When Ta-site Li in M-type lutetium tantalate (1 out of 4) is calculated with AK13, the net spin magnetisation per cell is 4.001 Bohr magnetons and the maximum atom-resolved spin moment is 0.735 Bohr magnetons. When Ge-site Cl in GeAs2Te4 (space group R-3m) (1 out of 4) is calculated with rVV10, the energy of substitution is -0.03 eV. When Au-site Pb (next to 9 Au and 3 Sn) in zeta′-Au5Sn (1 out of 20) is calculated with r2SCAN meta-GGA (remark: doubtful), the electronic DOS in a window of about ±0.4 eV centered on the Fermi energy is 0.260 states/eV per atom. We ran HSE06 hybrid DFT on the (010) face of Yb2OS2 (space group P21/c) (6.7 Å thick layer) (remark: 4f levels left out) and found that its calculated band gap is 3.35 eV. When a neutral Sr vacancy (next to 3 Ag and 2 Pd) in Sr7Pd2Ag2 (space group Imm2) (33-atom cell) is calculated with r2SCAN meta-GGA (remark: doubtful: a label or description may not fit the structure that was computed), the electronic DOS in a window of about ±0.4 eV centered on the Fermi energy is 0.549 states/eV per atom. When the (110) face of MnP-type zirconium monotelluride (space group Pnma) (10.0 Å thick layer) is calculated with r2SCAN meta-GGA, the surface energy is 1.16 J/m². When the (10-11) face of Au6AgSn8 (space group R-3) (13.1 Å thick layer) is calculated with rev-vdW-DF2, the workfunction is 4.45 eV. We ran TM on the (111) face of YbPb3 (space group Pm-3m) (8.3 Å thick layer) (remark: doubtful) and found that its electronic DOS in a window of about ±0.2 eV centered on the Fermi energy is 0.668 states/eV per atom. When L12 Ni3Fe (space group Pm-3m) is calculated with TM, the net spin moment is 1.23 μB per atom. When Ni3Fe (Pm-3m) is measured, the saturation moment per atom is 1.2 μB (Cu3Au type, 0 K, ordered state). We ran DFT-LDA on a 2D form of Ge2SeTe (space group Pmc21) (number of layers: 2) (remark: doubtful) and found that its ionisation energy is 4.46 eV. We ran r2SCAN+SOC on a neutral vacant Zn site in Zr3IrRhAuZn3 (space group P3) (pure-element reservoirs, 27-atom supercell) (remark: doubtful: it includes the strain energy of another functional's geometry) and found that its energy of formation is 1.74 eV. We ran DFT (PBEsol) on a neutral La vacancy in La2Ir4GeAs3 (space group P-4m2) (30-atom cell) and found that its electronic DOS in a window of about ±0.4 eV centered on the Fermi energy is 0.549 states/eV per atom.